First-principles data

Compound & Symmetry & Functional & Enthalpy of formation [eV/atom] \\
\hline
Ti$_{2}$ScN & R$\bar{3}$m & HSE & -0.92 \\